Within r²SCAN-L, Ta3HfSiGe in C2 (remark: doubtful: it includes the strain energy of another functional's geometry) is found to have a ΔE_mix vs. Fmm2 HfTa3Si2 and Fmm2 HfTa3Ge2 of 6.444 meV/atom.